Formula, Space group, System, Method, Remark, Result, expt.
orthorhombic Mn3Co2Ni7, Pmmm, -, MEAM (force field), -, lowest zone-centre optic mode frequency (negative when imaginary) 96.15 cm⁻¹, -
tetragonal LiIn3P2Te2, P-4m2, -, PET-MAD-S 1.6+D3(BJ) (machine-learned potential), -, lowest zone-centre optic mode frequency (negative when imaginary) 40.57 cm⁻¹, -
orthorhombic LuScNi2Ga4, Amm2, -, HSE06 hybrid DFT, -, calculated band-gap energy 0.0 eV, -
MgGa2O4, R3m, -, DFT (PBEsol), -, average volume per atom 10 Å³/atom, -
triclinic C23H11F5Se2S2, P-1, -, r²SCAN+D3(BJ), without LO-TO splitting, highest optical phonon frequency at Γ 3263 cm⁻¹, -
trigonal InScB2N4, P3m1, at the lattice parameters of InAlB2N4, DFT (PBEsol), -, median optical transition energy 6.495 eV, -
hexagonal LaGa2, P6/mmm, +2% [1-100] uniaxial strain, DFT (PBEsol), -, "average DOS within approximately ±0.2 eV of the Fermi level 0.569 states/eV per atom; mean Fermi velocity ⟨vF⟩ 4.419 10⁵ m/s; energy difference ΔE with respect to the unstrained lattice 4.161 meV per atom; σ (uniaxial, tension positive) 2.887 GPa", -
orthorhombic Mn3Sn2, Pnma, "biaxial ε∥ = -0.75%, (001) plane", mTASK, -, calculated band-gap energy 0.0 eV, -
monoclinic LiBi4Ta3O14, C2/c, -, MACE-MPA-0 (machine-learned potential), -, bulk elastic modulus 103 GPa, -
orthorhombic CoIn2, Fddd, under 10 GPa pressure, HSE12s, -, calculated band-gap energy 0.0 eV, -
cubic BaZrO3, Pm-3m, started as P4/mbm, DFT (PBEsol), -, static dielectric constant ε0 73, "static permittivity 40 (ceramic, at 7 GHz)"
KBaSb, P-62m, -, r2SCAN meta-GGA, -, a 9.029 angstrom; lattice parameter c 5.230 angstrom; theoretical density 4.024 g/cm³; average nearest-neighbor distance 3.533 angstrom, -
trigonal GaAlPAs, P3m1, "(0001) plane strained biaxially by +3%, remaining dimensions unchanged", DFT (PBEsol), doubtful, average electronic part of the relative permittivity 11.37; directionally averaged long-wavelength refractive index 3.372, -
trigonal InGa7Se5S3, P3m1, under 4.5 GPa pressure, rev-vdW-DF2, -, average volume per atom 22 Å³/atom, -
Ag7Au, C2/m, on the lattice of Ag7Cu, SevenNet-0 (machine-learned potential), -, Voigt–Reuss–Hill shear modulus 18.97 GPa; Hill Young's modulus EH 54.00 GPa; VRH Poisson's ratio 0.423; longitudinal acoustic velocity (polycrystalline average) 3.539 km s⁻¹; polycrystalline transverse sound velocity 1.291 km s⁻¹; θD from elastic constants 168.6 K, -
hexagonal LuGa2, P6/mmm, -, WC, -, average DOS within approximately ±0.2 eV of the Fermi level 0.355 states/eV per atom; mean Fermi velocity ⟨vF⟩ 7.246 10⁵ m/s, -
monoclinic ordered Sr0.5Ca0.5O2, C2/m, -, PBEsol+D3(BJ), -, calculated band-gap energy 2.2 eV, -
hexagonal CaGd2Zn6, P6/mmm, -, MACE-MPA-0 (machine-learned potential), -, bulk elastic modulus 51 GPa, -
monoclinic Ti2W2CoPt3Si8, C2/m, under 16 GPa pressure, HSE06 hybrid DFT, -, calculated band-gap energy 0.0 eV, -
rhombohedral C4F6, R-3m, "biaxial ε∥ = +1%, (0001) plane", SevenNet-l3i5+D3(BJ) (machine-learned potential), without LO-TO splitting, highest optical phonon frequency at Γ 2070 cm⁻¹, -
trigonal MgBeZn2Te4, P3m1, -, PBEsol+D3(BJ), -, calculated band-gap energy 1.6 eV, -
orthorhombic Ba2C3, Pnnm, -, DFT-LDA, -, hole effective mass (harmonic mean over directions) 0.852 mₑ, -
cubic ordered Ba0.25Ca0.75O, Pm-3m, -, WC, -, ΔHf -2.7 eV per atom, -
monoclinic Sr2GeO2Se2, C2/m, at the lattice parameters of Sr2GeO2S2, HSE06 hybrid DFT, -, calculated band-gap energy 2.7 eV, -
hexagonal LuIn3C3, P63/mmc, -, HSE06 hybrid DFT, -, calculated minimum direct band gap 0.991 eV; hole effective mass (harmonic mean over directions) 0.207 mₑ, -
MgRuAl, Amm2, -, HSE06 hybrid DFT, -, average volume per atom 15 Å³/atom, -
monoclinic Fe2Co5Ni5, C2/m, "biaxial ε∥ = -0.5%, (010) plane", HSE06 hybrid DFT, -, calculated band-gap energy 0.0 eV, -
B2Br3I3, Pm, -, HSE06+D3, -, shortest center-to-vertex distance in the I coordination polyhedron 2.111 angstrom; largest I–ligand distance in the first coordination shell 2.113 angstrom, -
hexagonal Ni7Sn, P-6m2, -, DFT (PBEsol), -, "average DOS within approximately ±0.2 eV of the Fermi level 1.577 states/eV per atom; spin polarisation near the Fermi level -59.74 %; largest atomic spin magnetic moment 0.550 Bohr magnetons; E_MCA (positive: easy axis, negative: easy plane) 0.004 meV per atom; MAE per unit volume (positive for easy-axis anisotropy) 0.055 MJ/m³; orbital magnetic moment of the most magnetic element 0.030 Bohr magnetons", -
orthorhombic CoPtAgCu, Pmm2, -, HSE12s, -, calculated band-gap energy 0.0 eV, -
hexagonal Au2PbGa2, P63/mmc, -, r2SCAN meta-GGA, -, average volume per atom 22 Å³/atom, -
tetragonal CuInGeS4, I-4, -, DFT (PBEsol), -, bulk elastic modulus 41 GPa, -